DFT results

1. calcium orthostannate [Pbam], bismuth at the tin position: the study of a defect (r²SCAN, against HSE06's band edges) E_form (mid-gap Fermi level, growth conditions favoring the defect) 0.14 eV